Calculated properties

1. (10-10)-oriented F6K2Ti surface (space group No. 164), 19.8 Å thick: r2SCANh EA 2.05 eV